Computed values

1. solid Hf2(C7H17N2O)2(OEt)6 (C7H17N2O has SMILES CN(C)CC([O-])CN(C)C), molecular crystal, space group P-1, 2 formula units per primitive cell, hypothetical packing copied from the Ti analogue, an ordered model of a disordered crystal: rev-vdW-DF2 average hafnium–oxygen bond length 2.050 angstrom, average hafnium–nitrogen bond length 2.512 angstrom, mean bridged hafnium–hafnium distance 3.528 angstrom, minimum intermolecular O–H distance 2.34 angstrom, minimum intermolecular C–H distance 2.65 angstrom, min. intermol. H-H dist. 2.19 angstrom